First-principles data

[PBEsol] tetragonal GaNi4Ir2Si (space group P-4m2): lattice constant a = 3.744 Å, lattice constant c = 6.784 Å